At the DFT (PBEsol) level, RhPt2Zn (Cmmm) (-4.5% biaxial strain in the (001) plane) (remark: doubtful) shows a D(E) averaged from about 0.2 eV below to about 0.2 eV above EF of 0.770 states/eV per atom.
According to DFT (r2SCAN), Fe3Al2Ge (P-3m1) (remark: doubtful) has a cell volume per atom of 11.6 Å3/atom.